Calculated properties

According to PBEsol ΔSCF on r2SCAN+rVV10 geometries, an F atom (bonded to Mo; F-Mo 1.81 Å) of intact adsorbed MoF6 on fluorinated monoclinic HfO2(-111), with 18.3 F per nm² (coverage 0.76 per nm²) (remark: its lab check passed, but had no case like this; the surface is metastable, as it has a lower form; a bond of the surface opens; less sure, as electrons probably drifted into a level that the hole pulls down) has a core-level F 1s binding energy (from the vacuum level of the adsorbate-free surface, calibrated to one measured line) of 693.42 eV.